{"formula": "TiSnPtSe6", "sg": "P3m1", "case": "uniaxial strain ε = -1% along [1-100]", "xc": "vdW-DF3-opt1", "average DOS within approximately ±0.2 eV of the Fermi level [states/eV per atom]": 0.203}
{"formula": "Y2TaCo2", "sg": "Immm", "case": "(001) biaxial strain, ε = -1.5%", "xc": "r2SCAN", "average DOS within approximately ±0.2 eV of the Fermi level [states/eV per atom]": 0.866, "strain energy per atom [meV/atom]": 6.147, "half-trace of the in-plane stress tensor (compression negative) [GPa]": -3.507}
{"formula": "ZrV2SiC4", "sg": "P3m1", "xc": "MS-PBEl", "average DOS within approximately ±0.2 eV of the Fermi level [states/eV per atom]": 0.564}
{"formula": "Hf4ScGaN2", "sg": "P-6m2", "case": "uniaxial strain ε = +2% along [1-100]", "xc": "r2SCAN", "average DOS within approximately ±0.2 eV of the Fermi level [states/eV per atom]": 0.464, "strain energy per atom [meV/atom]": 4.645, "stress along the uniaxial loading direction (positive for tension) [GPa]": 4.580}
{"formula": "MoGa", "sg": "Pm-3m", "xc": "LDA (VWN)", "average DOS within approximately ±0.2 eV of the Fermi level [states/eV per atom]": 0.920, "Fermi velocity averaged over the Fermi surface [10⁵ m/s]": 5.396}
{"formula": "LaIn2", "sg": "P6/mmm", "xc": "LDA (VWN)", "average DOS within approximately ±0.2 eV of the Fermi level [states/eV per atom]": 0.663, "Fermi velocity averaged over the Fermi surface [10⁵ m/s]": 4.508}
{"formula": "VCoGe", "sg": "P4/nmm", "xc": "LDA", "average DOS within approximately ±0.2 eV of the Fermi level [states/eV per atom]": 0.489}
{"formula": "Pd7Cd", "sg": "Fm-3m", "case": "(110) biaxial strain, ε = +2.4%", "xc": "HSE06", "average DOS within approximately ±0.2 eV of the Fermi level [states/eV per atom]": 1.006, "strain energy per atom [meV/atom]": 10.34, "half-trace of the in-plane stress tensor (compression negative) [GPa]": 4.505}
{"formula": "PuZn2", "sg": "Fd-3m", "xc": "PBEsol", "average DOS within approximately ±0.2 eV of the Fermi level [states/eV per atom]": 1.728, "degree of spin polarisation around E_F [%]": 70.03, "largest single-site spin moment (m_max) [μ_B]": 4.984}
{"formula": "MoIr7", "sg": "P-6m2", "case": "on the lattice of MoCo7", "xc": "PBEsol+SOC", "remark": "doubtful", "average DOS within approximately ±0.2 eV of the Fermi level [states/eV per atom]": 0.645}
{"formula": "Nb3Cr2Mo3", "sg": "Immm", "case": "at the lattice parameters of Nb3W2Mo3", "xc": "r²SCAN+rVV10", "average DOS within approximately ±0.2 eV of the Fermi level [states/eV per atom]": 0.558}
{"formula": "Lu4SnTe4", "sg": "C2/m", "xc": "r2SCAN", "average DOS within approximately ±0.2 eV of the Fermi level [states/eV per atom]": 0.066}
{"formula": "Pd3In2Sn3", "sg": "R-3m", "case": "at 20 GPa", "xc": "r2SCAN", "average DOS within approximately ±0.2 eV of the Fermi level [states/eV per atom]": 0.333}
{"formula": "Mg2Ir3Ga", "sg": "R-3m", "case": "on the lattice of Mg2Co3Ga", "xc": "optB88-vdW+SOC", "average DOS within approximately ±0.2 eV of the Fermi level [states/eV per atom]": 0.838}
{"formula": "Sr2CdPd4Sb3", "sg": "P-4m2", "xc": "PBEsol", "remark": "doubtful", "average DOS within approximately ±0.2 eV of the Fermi level [states/eV per atom]": 0.418}
{"formula": "VPdN2", "sg": "I-42d", "xc": "r2SCAN", "average DOS within approximately ±0.2 eV of the Fermi level [states/eV per atom]": 0.681}